Simulation summary

Crystal  Space group  Functional  net magnetization [μ_B/atom]
GeSi11C12  P31m  r2SCANh  0.00
NaLiAl2Te4  I-42m  r2SCAN+rVV10  0.00